DFT results

formula	space group	system	functional	remark	result
InP	-	Sn(In)–Mg(In) complex, charge 0, atom: Mg with 4 P at 2.50 to 2.55 Å, part of the defect	r2SCAN ΔSCF	such values missed their lab check, which had only other elements; one k-point can split like atoms by about 0.3 eV; the frozen core may make Mg's shifts 10 to 20% too large	ΔEB(Mg 2p) relative to Mg_In (q = -1) 0.31 eV; Mg 2p initial-state CLS vs. Mg_In (q = -1) 0.31 eV; final-state component of the Mg 2p CLS (vs. Mg_In with q = -1) 0.00 eV
MgO	-	Re(Mg) defect, charge -1, atom: Mg with 6 O at 1.98 to 2.11 Å, 4.2 Å from the defect	HSE06 ΔSCF on r2SCAN geometries	such values missed their lab check, which had only other elements; the frozen core may make Mg's shifts 10 to 20% too large	ΔBE(Mg 2p) vs. defect-free bulk -0.51 eV
bixbyite In2O3	Ia-3	Ge on In's site next to Mg on In's site, charge 0, on the In site with 6 O at 2.18 Å and the In site with 6 O at 2.13 to 2.23 Å, atom: Mg with 6 O at 2.06 to 2.38 Å, part of the defect	HSE06 ΔSCF on r2SCAN geometries	such values missed their lab check, which had only other elements; the frozen core may make Mg's shifts 10 to 20% too large	ΔEB(Mg 2p) relative to Mg_In (q = -1) 0.56 eV